Simulation summary

AgTi₂B₂ [Cmmm] by SevenNet-0 (machine-learned potential) → lowest optical phonon frequency at Γ (imaginary shown as negative) 115.3 cm^-1
AgYLaNa [P4mm] by optPBE-vdW → mean atomic volume 29.9 Å3/atom